Calculated properties

cubic HgMoF<sub>6</sub> (space group Fm-3m, cubic) was studied in rev-vdW-DF2, where its minimum Mo–neighbor distance d<sub>min</sub> equals 1.850 Å.